Computed values

1. AlB2N3 in P3m1, trigonal, at a pressure of 4 GPa: DFT (LDA) mean density of states in a window of roughly ±0.4 eV centred on E_F 0.280 states/eV per atom